DFT results

Crystal; Symmetry; Case; Method; Remark; Formation energy [eV]
LaPdHg; P31m; neutral mercury monovacancy (V_Hg), 27-atom cell, from the pure elements; DFT (PBEsol); -; 1.84
Nb5Ir4Zn; P4/mmm; neutral niobium monovacancy (V_Nb) (site 1 of 3), 40-atom cell, from the pure elements; DFT (r2SCAN); -; 2.34
In2AlAs3; P63mc; neutral indium self-interstitial (In_i), 36-atom cell, from the pure elements; DFT (PBEsol); doubtful; 2.18
Ba2Pd3As3; Immm; neutral Ba vacancy (next to 6 As and 8 Pd), 32-atom cell, from the pure elements; rev-vdW-DF2; doubtful: it includes the strain energy of another functional's geometry; 4.14
ordered Sn0.5Si0.125Ge0.375; Pmm2; neutral germanium monovacancy (V_Ge) (next to 2 Ge and 2 Sn), 32-atom cell, from the pure elements; rev-vdW-DF2; doubtful: it includes the strain energy of another functional's geometry; 0.32
Hf4BC3; Pm-3m; neutral carbon self-interstitial (C_i), 32-atom cell, from the pure elements; rSCAN; doubtful: it includes the strain energy of another functional's geometry; 0.59
KNa2PO3S; Cm; neutral potassium monovacancy (V_K), 32-atom cell, from the pure elements; DFT (PBEsol); -; 3.73
Ga7As2Sb5; I-4m2; neutral gallium monovacancy (V_Ga) (site 3 of 4), 28-atom cell, from the pure elements; r²SCAN+rVV10; -; 2.87